According to HSE06, Ga3BN4 (P-43m) has a computed band gap of 3.91 eV.

At the CAM-B3LYP level, Rb2KNb3O9 (P3m1) shows a computed band gap of 7.28 eV.

According to r2SCAN+D3(BJ)-ATM, Ti3VC2N2(010) (Cm) (7.4 Å film) has a computed band gap of 0.00 eV.

In experiments on bulk Bi2Se3 (R-3m), the band gap is 0.3 eV (298 K). According to HSE06, the (100) face of bismuth selenide (Bi2Se3) (P21/m) (14.4 Å film) has a computed band gap of 1.62 eV.

At the HSE06 level, a (110) film of Pd8In (about 12 Å thick ({100} on the underlying cubic axes), with Ni for the outermost Pd) shows a computed band gap of 0.00 eV.

At the HSE12 level, KBiTe2(11-20) (R-3m) (6.8 Å film) shows a computed band gap of 1.29 eV.

At the PBEsol level, the (001) surface of SrMg2Pt (Cmcm) (8.1 Å film) shows a computed band gap of 0.00 eV.

At the HSE12s level, Rh5AgIn4(101) (P4/mmm) (9.4 Å film) shows a computed band gap of 0.00 eV.

At the r2SCAN+rVV10 level, YMn2Ga4(101) (I4/mmm) (4.0 Å film) shows a computed band gap of 0.00 eV.

At the LDA level, SrInP(100) (Pnma) (3.7 Å film) shows a computed band gap of 0.38 eV.

At the HISS level, the (11-20) surface of CdZn3Te4 (R3m) (8.7 Å film) shows a computed band gap of 2.84 eV.

At the HISS level, trirutile lithium hexafluorogermanate shows a computed band gap of 10.14 eV.

According to HSE06, Ga4NP2As(11-20) (P3m1) (3.7 Å film) has a computed band gap of 3.14 eV.

At the PBEsol level, Ti4Nb2CN5(100) (C2/m) (13.6 Å film) shows a computed band gap of 0.00 eV.

At the HSE06 level, BaLa2Co (R3m) shows a computed band gap of 0.00 eV.

At the HSEsol level, SrRhSn(100) (P4/nmm) (13.4 Å film) shows a computed band gap of 0.00 eV.